Simulation summary

When Pd3Ni4 in R-3m is calculated with SevenNet-l3i5 (machine-learned potential), the Voigt–Reuss–Hill shear modulus is 63.34 GPa, the Young's modulus E in the Hill approximation is 170.3 GPa, the elastic tensor component C11 is 310.1 GPa, the elastic tensor component C12 is 161.9 GPa, the elastic tensor component C13 is 100.8 GPa and the elastic tensor component C33 is 298.7 GPa.
When Ti2PtNiSi2 in Pmc21 is calculated with PBE, the Voigt–Reuss–Hill shear modulus is 101.3 GPa, the Young's modulus E in the Hill approximation is 256.0 GPa, the ν_VRH is 0.263, the polycrystalline longitudinal elastic wave velocity vl is 6.292 km/s, the transverse acoustic velocity vT in polycrystalline form is 3.568 km/s and the θD^el is 488.9 K.
When W2NbTaZr4C8 in #2 is calculated with SevenNet-l3i5 (machine-learned potential), the Voigt–Reuss–Hill shear modulus is 147.5 GPa, the Young's modulus E in the Hill approximation is 376.4 GPa, the maximum zone-centre phonon frequency ω_max of the modelled cell is 668.2 cm-1, the ΔE_mix vs. C2/m Zr2NbWC4 and C2/m Zr2TaWC4 is -0.471 meV/atom, the ν_VRH is 0.276 and the polycrystalline longitudinal elastic wave velocity vl is 7.053 km/s.
When Sc5GaN6 in C2/m is calculated with PBE, the Voigt–Reuss–Hill shear modulus is 136.0 GPa and the Young's modulus E in the Hill approximation is 331.8 GPa.
When MoCaS2Cl in #119 is calculated with PET-OMat-S (machine-learned potential), the Voigt–Reuss–Hill shear modulus is 15.84 GPa, the Young's modulus E in the Hill approximation is 43.46 GPa, the elastic tensor component C11 is 76.57 GPa, the elastic tensor component C12 is 39.39 GPa, the elastic tensor component C13 is 41.71 GPa and the elastic tensor component C33 is 123.2 GPa.
When IrK4O4 in #87 is calculated with MACE-MPA-0+D3(BJ) (machine-learned potential), the Voigt–Reuss–Hill shear modulus is 13.71 GPa, the Young's modulus E in the Hill approximation is 36.61 GPa, the elastic tensor component C11 is 63.91 GPa, the elastic tensor component C12 is 22.28 GPa, the elastic tensor component C13 is 18.64 GPa and the elastic tensor component C33 is 88.17 GPa.
We ran PBEsol on OsCaSrH6 in #216 and found that its Voigt–Reuss–Hill shear modulus is 36.13 GPa, its Young's modulus E in the Hill approximation is 89.68 GPa, its maximum zone-centre phonon frequency ω_max of the modelled cell is 1907 cm-1, its ΔE_mix vs. Fm-3m Sr2OsH6 and Fm-3m Ca2OsH6 is 11.15 meV/atom, its ν_VRH is 0.241 and its polycrystalline longitudinal elastic wave velocity vl is 4.431 km/s.
When GeSSe in P3m1 is calculated with RPBE+D3, the Voigt–Reuss–Hill shear modulus is 22.63 GPa, the Young's modulus E in the Hill approximation is 56.03 GPa, the elastic tensor component C11 is 131.2 GPa, the elastic tensor component C12 is 36.96 GPa, the elastic tensor component C13 is 10.30 GPa and the elastic tensor component C33 is 30.22 GPa.